Relaxed structures from a DFT study of a Si vacancy near the interface of SiO2 on Si(111)

They can include metastable forms and reference structures, such as a clean host or a free molecule. Learned potentials proposed many of the starting structures, and made any amorphous part.

A periodic cell (H12O170Si363, charge -2), relaxed in HSE06:
545
Lattice="11.5491 13.3358 0 -11.5491 13.3358 0 -0.2515 0.7446 30.4363" pbc="T T T"
Si -1.996 3.613 0.569
Si -1.994 16.946 0.565
Si -0.096 0.279 0.713
Si 0.043 6.894 0.748
Si -5.939 10.331 0.7
Si -1.954 10.254 0.687
Si 5.614 10.327 0.709
Si -3.928 13.542 0.671
Si 7.617 13.539 0.667
Si -0.095 13.61 0.709
Si 0.037 20.228 0.74
Si 3.765 20.264 0.742
Si -1.955 23.589 0.692
Si 1.859 23.609 0.746
Si 1.97 3.452 0.776
Si 3.787 6.919 0.775
Si 1.869 10.267 0.755
Si -7.759 13.726 0.811
Si 3.787 13.723 0.805
Si 1.965 16.785 0.761
Si 5.684 16.929 0.845
Si -3.92 6.851 0.867
Si -5.858 16.933 0.86
Si -3.918 20.182 0.872
Si -3.95 9.166 1.366
Si 7.601 9.161 1.375
Si -3.884 15.799 1.427
Si 7.659 15.796 1.417
Si -0.078 2.504 1.461
Si 1.917 5.718 1.511
Si -1.924 5.797 1.495
Si -7.786 9.148 1.535
Si -0.045 9.13 1.504
Si -9.687 12.518 1.461
Si -5.863 12.52 1.521
Si -1.996 12.467 1.486
Si 1.863 12.514 1.462
Si 5.684 12.519 1.52
Si 9.552 12.47 1.487
Si -0.078 15.835 1.455
Si -1.925 19.128 1.497
Si 1.909 19.054 1.495
Si -0.048 22.465 1.506
Si 3.772 9.142 1.553
Si -5.853 19.139 1.647
Si 5.673 19.15 1.594
Si -7.713 15.835 1.785
Si 3.829 15.833 1.775
Si -0.065 2.486 3.838
Si 7.633 9.146 3.777
Si -3.92 9.154 3.768
Si -9.69 12.492 3.833
Si -1.987 12.474 3.841
Si 1.859 12.49 3.835
Si 9.556 12.474 3.843
Si -3.878 15.801 3.816
Si -0.068 15.821 3.832
Si 7.655 15.8 3.804
Si -1.945 5.791 3.852
Si 1.905 5.763 3.878
Si -7.765 9.144 3.88
Si -0.055 9.13 3.854
Si 3.802 9.133 3.898
Si -5.843 12.492 3.876
Si 5.7 12.489 3.874
Si -1.945 19.121 3.856
Si 1.883 19.103 3.859
Si 5.695 19.151 3.924
Si -0.062 22.466 3.856
Si -5.802 19.124 3.988
Si -7.737 15.814 4.073
Si 3.794 15.816 4.062
Si -3.894 4.691 4.609
Si -1.999 8.031 4.602
Si 1.87 8.005 4.632
Si -5.823 8.053 4.642
Si -7.773 11.377 4.646
Si -3.911 11.358 4.619
Si -0.06 11.361 4.62
Si 7.631 11.355 4.617
Si -1.977 14.694 4.632
Si 9.566 14.698 4.626
Si 1.863 21.343 4.627
Si -1.998 21.361 4.615
Si -0.062 24.701 4.62
Si -0.035 4.688 4.664
Si 5.743 8.037 4.673
Si 3.776 11.37 4.653
Si -9.708 14.693 4.679
Si -5.782 14.695 4.699
Si 1.831 14.691 4.686
Si 5.75 14.696 4.685
Si -3.835 17.995 4.713
Si -0.043 18.023 4.662
Si 3.79 18.052 4.739
Si 3.816 4.708 4.766
Si -3.897 4.699 6.969
Si -0.034 4.692 7.013
Si -1.992 8.031 6.974
Si 1.879 8.013 6.985
Si 5.761 8.017 7.029
Si -5.828 8.051 6.996
Si -7.77 11.373 7.006
Si -3.904 11.366 6.982
Si -0.063 11.362 6.975
Si 3.781 11.366 7.012
Si 7.638 11.352 6.979
Si -9.701 14.688 7.033
Si -5.788 14.688 7.043
Si -1.961 14.708 6.986
Si 1.815 14.698 7.041
Si 5.722 14.691 7.027
Si 9.557 14.698 6.986
Si -0.052 18.007 7.003
Si -1.984 21.352 6.988
Si 1.855 21.35 6.981
Si -0.071 24.7 6.978
Si 3.845 4.691 7.094
Si -3.744 17.951 7.111
Si 3.788 18.043 7.062
Si -0.084 0.241 7.794
Si -1.979 3.59 7.758
Si 1.89 3.581 7.805
Si -3.912 6.921 7.772
Si -0.055 6.924 7.764
Si 3.812 6.928 7.794
Si -1.982 10.25 7.77
Si 1.846 10.238 7.755
Si -5.831 10.271 7.779
Si 5.718 10.25 7.787
Si -7.749 13.597 7.796
Si -3.87 13.576 7.8
Si -0.1 13.556 7.817
Si 3.767 13.597 7.791
Si 7.641 13.571 7.777
Si -5.74 16.914 7.815
Si 1.861 16.935 7.815
Si 5.732 16.929 7.765
Si -3.869 20.206 7.822
Si -0.058 20.239 7.783
Si 3.794 20.276 7.781
Si -1.988 23.581 7.772
Si 1.847 23.578 7.755
Si -1.8 16.816 8.035
Si -2.009 3.597 10.105
Si 1.911 3.581 10.148
Si -3.925 6.921 10.137
Si -0.04 6.926 10.121
Si 3.821 6.932 10.136
Si 5.72 10.246 10.142
Si -5.845 10.271 10.135
Si -1.993 10.253 10.135
Si 1.801 10.309 10.105
Si 7.599 13.583 10.126
Si -0.26 13.845 10.15
Si 1.521 16.935 10.134
Si 5.635 16.924 10.103
Si -0.072 20.268 10.148
Si 3.779 20.271 10.124
Si -2.002 23.602 10.138
Si 1.826 23.584 10.109
Si -7.766 13.604 10.161
Si -3.916 13.578 10.156
Si 3.71 13.624 10.154
Si 11.439 13.582 10.15
Si -5.618 16.888 10.155
Si -3.786 20.147 10.185
Si -1.091 16.381 10.532
Si 1.694 12.577 10.828
Si 3.61 15.9 10.834
Si -0.074 2.487 10.88
Si -1.976 5.827 10.88
Si 1.894 5.811 10.907
Si -0.082 9.138 10.933
Si -7.784 9.16 10.871
Si -3.917 9.153 10.909
Si 3.747 9.18 10.866
Si -9.715 12.468 10.88
Si -5.844 12.485 10.935
Si -2.014 12.468 10.932
Si 5.664 12.487 10.92
Si -3.577 15.782 10.907
Si 7.593 15.813 10.869
Si -7.642 15.854 10.889
Si -1.832 18.902 10.896
Si -5.793 19.121 10.907
Si 1.861 19.145 10.874
Si 5.685 19.137 10.897
Si -3.887 22.432 10.913
Si -0.095 22.482 10.938
Si 9.502 12.483 10.955
Si -0.32 15.945 12.94
Si -0.108 2.492 13.22
Si -1.982 5.837 13.227
Si 3.737 9.18 13.202
Si -9.738 12.451 13.224
Si 1.765 12.505 13.169
Si -3.909 15.783 13.228
Si 7.613 15.807 13.214
Si -7.743 15.881 13.231
Si 3.719 15.893 13.178
Si 1.832 19.149 13.238
Si -1.968 19.202 13.217
Si 3.74 22.494 13.209
Si 1.872 5.822 13.266
Si -0.117 9.145 13.309
Si -3.929 9.172 13.27
Si -5.866 12.491 13.299
Si -2.071 12.514 13.308
Si 5.666 12.506 13.282
Si 9.475 12.495 13.326
Si -5.854 19.136 13.265
Si 5.66 19.133 13.255
Si -3.928 22.516 13.271
Si -0.123 22.479 13.315
Si 1.69 14.809 13.652
Si -9.683 14.718 13.821
Si -5.874 8.046 13.93
Si 5.673 8.059 13.929
Si -3.876 18.032 13.918
Si 7.641 18.04 13.918
Si -0.065 4.71 14.01
Si 1.849 8.046 14.034
Si -7.803 11.36 14.022
Si -0.149 11.392 14.036
Si 3.707 11.4 13.981
Si -5.854 14.745 14.022
Si 5.644 14.766 13.978
Si -0.097 18.038 14.016
Si 1.843 21.364 14.02
Si -2.052 8.022 14.122
Si 9.533 14.735 14.093
Si -1.996 14.752 14.114
Si 3.728 18.073 14.146
Si -2.062 21.367 14.13
Si -0.142 24.718 14.054
Si -3.97 11.366 14.166
Si 7.553 11.371 14.166
Si -7.781 18.073 14.168
Si 1.806 14.746 15.959
Si -9.643 14.694 16.103
Si -5.881 8.05 16.246
Si 5.666 8.062 16.245
Si -3.877 18.009 16.233
Si 7.666 18.005 16.233
Si 3.689 11.378 16.33
Si 5.663 14.77 16.325
Si -0.039 4.718 16.357
Si 1.858 8.05 16.387
Si -7.841 11.35 16.37
Si -0.204 11.378 16.393
Si -5.856 14.756 16.363
Si -0.047 18.064 16.362
Si 1.86 21.377 16.37
Si -0.203 24.713 16.411
Si -2.095 7.962 16.52
Si -1.972 14.754 16.502
Si 9.568 14.753 16.485
Si -2.105 21.308 16.523
Si -4.025 11.344 16.583
Si 7.511 11.348 16.588
Si -7.793 18.083 16.611
Si 3.74 18.082 16.591
Si 3.69 13.649 16.892
Si -11.505 13.638 17.042
Si -7.776 13.595 17.018
Si 0.042 13.64 17.024
Si 1.803 3.463 17.135
Si -4.122 6.801 17.141
Si 1.734 10.291 17.07
Si 7.563 13.658 17.144
Si 1.787 16.797 17.11
Si -5.766 16.991 17.145
Si 5.765 16.996 17.131
Si -4.126 20.139 17.146
Si -0.064 20.289 17.148
Si 1.732 23.604 17.07
Si -1.956 3.687 17.216
Si -0.06 6.936 17.154
Si 5.514 10.184 17.246
Si -3.959 13.652 17.163
Si -1.957 17.024 17.226
Si 3.833 7.067 17.288
Si -6.007 10.166 17.253
Si -2.082 10.186 17.294
Si 3.829 20.399 17.288
Si -2.089 23.524 17.301
H 3.556 13.741 18.364
H -7.845 13.627 18.496
O -11.016 13.807 18.622
O 0.581 13.78 18.589
O 1.523 3.004 18.716
O -4.665 6.48 18.695
O 1.628 10.31 18.705
O 1.557 16.305 18.688
O 6.097 17.231 18.744
O -4.662 19.816 18.701
O 1.573 23.568 18.705
O -4.145 13.849 18.793
O 7.403 13.869 18.776
O -5.439 17.228 18.758
O -1.837 3.914 18.858
O 4.122 7.459 18.893
O -6.303 9.859 18.874
O 5.207 9.875 18.863
O -2.024 9.995 18.948
O -1.844 17.246 18.869
O 4.107 20.801 18.898
O -2.014 23.326 18.955
Si 0.149 6.829 19.481
Si -10.358 14.977 19.526
Si 1.216 14.951 19.505
Si 0.147 20.133 19.467
Si -5.008 18.522 19.639
Si 6.536 18.519 19.63
Si -7.008 8.742 19.836
Si 4.52 8.746 19.831
H 1.154 19.104 19.828
H 1.192 5.852 19.869
O -1.307 6.273 20.031
O -1.319 19.615 20.013
O 0.586 8.291 20.095
Si 1.597 9.567 20.126
O -3.597 11.687 20.139
O 7.953 11.694 20.105
Si 8.012 13.301 20.139
Si 1.612 22.881 20.144
Si -2.048 4.827 20.189
Si -3.53 13.294 20.157
Si -2.049 18.165 20.194
O 0.696 21.519 20.207
O -2.009 13.785 20.325
O 9.53 13.799 20.322
O -9.02 14.437 20.257
O 2.543 14.419 20.262
O -3.641 4.914 20.436
Si -2.659 10.397 20.376
Si -2.667 23.738 20.372
O 3.123 9.201 20.506
O -3.639 18.256 20.453
O 3.151 22.563 20.519
O 0.121 1.909 20.702
O 0.135 15.225 20.672
O -6.249 18.719 20.677
O 5.3 18.721 20.673
O -3.566 9.243 21.045
O -3.58 22.59 21.038
O -6.021 8.499 21.123
O 5.515 8.516 21.116
O 1.102 10.652 21.204
O 1.086 23.959 21.21
O -1.506 10.719 21.44
O 7.198 13.842 21.389
O -4.34 13.858 21.401
Si -0.905 14.231 21.405
Si 10.633 14.229 21.41
O -1.522 24.065 21.443
O -1.447 4.158 21.513
O -6.792 14.729 21.543
O -1.425 17.505 21.51
O 4.759 14.727 21.553
Si -8.389 14.807 21.686
Si 3.161 14.796 21.694
O -0.161 12.902 21.934
H 1.374 20.608 21.885
O -0.157 26.234 21.911
Si -4.836 9.154 22.041
Si 6.7 9.161 22.037
Si -0.123 11.291 22.014
Si -0.134 24.623 22.015
O -8.837 16.304 22.121
O 2.71 16.29 22.133
Si -6.365 18.847 22.285
Si 5.183 18.852 22.281
Si -5.522 14.226 22.389
Si 6.031 14.225 22.391
O 1.399 6.877 22.608
O -5.242 10.609 22.62
O 6.306 10.62 22.617
O -1.525 15.122 22.613
O 10.013 15.109 22.628
O -4.914 6.084 22.679
O -4.915 19.417 22.684
O 1.294 20.053 22.663
O 3.944 6.448 22.775
O -8.908 13.786 22.839
O 2.646 13.771 22.846
O 3.938 19.786 22.77
Si -1.133 3.339 22.851
Si -1.123 16.687 22.85
H 0.632 7.308 22.984
O -6.443 17.444 23.083
O 5.109 17.447 23.079
O 0.41 3.432 23.218
O 0.416 16.764 23.234
O -5.956 12.971 23.275
O 5.604 12.981 23.296
O -4.431 8.39 23.433
O -4.974 15.344 23.399
O 6.593 15.353 23.383
O -4.449 21.729 23.427
Si 1.972 3.397 23.502
O 0.026 10.83 23.543
Si 1.977 16.721 23.518
O 0.014 24.194 23.55
Si 2.552 6.359 23.62
Si 2.536 19.663 23.608
Si -5.505 11.566 23.887
Si 6.049 11.568 23.892
Si -4.514 6.883 24.007
Si -4.519 20.224 24.008
O -1.867 3.992 24.117
O 2.417 4.82 24.05
Si 5.983 16.617 24.149
O -1.875 17.331 24.111
O 2.442 18.133 24.08
Si -5.57 16.618 24.159
Si 2.267 14.038 24.404
Si -9.284 14.054 24.399
O -3.116 6.315 24.624
O -9.214 15.645 24.64
O -3.126 19.655 24.632
O -10.8 13.611 24.672
O 0.753 13.585 24.675
O 2.333 15.626 24.651
O -6.732 11.068 24.802
O 4.823 11.063 24.806
O -4.333 17.397 24.811
O 7.216 17.399 24.807
O 7.337 11.745 24.872
O -4.218 11.753 24.866
H -1.69 13.103 24.897
H 9.858 13.118 24.902
O 2.299 24.232 24.949
O 2.383 7.142 25.037
Si 0.726 10.577 24.963
O 2.305 10.881 24.963
O 2.374 20.48 25.007
Si 0.719 23.925 24.964
Si -2.904 4.75 25.063
Si -2.904 18.091 25.061
O -5.738 19.968 25.066
O 5.817 19.965 25.063
O 0.6 9.017 25.307
O -8.244 13.263 25.347
O 0.585 22.374 25.315
O 3.307 13.251 25.355
O -6.536 16.205 25.382
O 5.02 16.192 25.371
Si -8.005 11.679 25.584
Si 3.551 11.669 25.593
Si -0.434 13.058 25.64
Si -0.432 26.41 25.641
O 0.004 11.538 26.04
O 0.01 24.895 26.044
Si 1.477 7.93 26.117
Si 1.46 21.263 26.083
Si -4.014 11.972 26.462
Si 7.54 11.971 26.466
O -2.449 4.638 26.611
O -2.445 17.974 26.608
Si -5.806 19.612 26.649
Si 5.741 19.607 26.645
O -2.614 11.292 26.912
O 8.938 11.293 26.919
O -4.035 13.535 26.858
O 7.521 13.536 26.854
Si -6.454 16.599 26.947
Si 5.093 16.589 26.936
O 0.34 7.127 26.969
O -0.565 13.956 26.962
O 10.986 13.973 26.963
O 5.797 18.045 27.034
O -5.744 18.051 27.044
O 0.333 20.464 26.956
O -4.499 7.016 27.18
O 2.465 8.568 27.23
O -7.785 11.467 27.176
O 3.768 11.455 27.184
O -4.504 20.368 27.182
O 2.461 21.903 27.189
O 4.371 6.802 27.281
O -5.19 11.249 27.265
O 6.362 11.254 27.273
O 4.372 20.138 27.276
O 3.644 16.649 27.615
O -7.902 16.665 27.629
O -5.622 15.468 27.728
O 5.931 15.466 27.721
O -0.606 3.152 27.809
O -0.917 9.365 27.805
O -3.056 15.741 27.796
O 8.497 15.741 27.804
O -0.608 16.476 27.804
O -0.919 22.704 27.806
Si -2.12 3.704 27.897
O -9.966 15.124 27.945
O 1.58 15.11 27.939
Si -2.119 17.037 27.892
O -6.677 9.235 28.013
O 4.885 9.231 28.027
Si -6.54 10.838 28.006
Si 5.016 10.834 28.016
Si -4.24 14.688 27.971
Si 7.312 14.686 27.969
Si 3.754 21.415 28.024
Si -0.013 1.665 28.062
O -2.072 7.045 28.109
Si -0.636 7.782 28.093
Si 3.77 8.074 28.051
Si -2.236 10.265 28.101
Si -0.016 14.989 28.058
O -2.078 20.385 28.111
Si -0.638 21.118 28.083
Si -2.235 23.603 28.109
Si -3.568 7.62 28.313
O -3.474 9.229 28.254
Si -3.572 20.962 28.321
O -3.475 22.571 28.271
Si -8.845 15.977 28.732
Si 2.701 15.967 28.721
O -2.32 4.416 29.341
O -2.318 17.748 29.337
O -0.441 1.087 29.504
O 0.021 7.607 29.548
O -2.072 11.088 29.474
O -6.476 11.342 29.527
O 5.074 11.338 29.536
O -4.225 14.088 29.464
O 7.322 14.082 29.461
O -0.442 14.41 29.5
O 0.016 20.945 29.541
O 3.395 21.023 29.534
O -2.07 24.429 29.481
O 2.002 3.816 29.616
O 3.433 7.671 29.564
O -8.028 14.914 29.647
O 3.52 14.905 29.639
O 2.002 17.146 29.602
O -4.252 7.222 29.699
H 1.646 10.966 29.699
O -4.265 20.559 29.703
H 1.623 24.318 29.691
H -6.275 17.711 29.817
H 5.277 17.686 29.801
